amorphous multicomponent oxide with In, Ga and Zn cations in a mole ratio of 5:1:6, O atom (bonded to 1 Ga and 3 Zn; 3.61 Å from the defect) at interstitial H (charge -1; as a hydroxyl; nearest metals Zn at 2.3 Å, Zn at 2.4 Å, Zn at 2.8 Å, Zn at 2.8 Å and In at 2.8 Å)
functional: DFT-r2SCAN
remark: not checked against measurements; a learned potential made the glass; it may ionize in a larger cell; metals trap two of the electrons, and in HSE06 such forms are almost never as stable as charge +1; includes a lasting rearrangement of the glass; without the cell's charged background, about 0.2 eV higher per unit of positive charge; with the core hole its sign may differ
initial-state O 1s core-level binding energy shift relative to the O average in the defect-free film: 0.55 eV
ΔE<sub>B</sub>(O 1s, initial state) with respect to the same site in the defect-free cell: -0.33 eV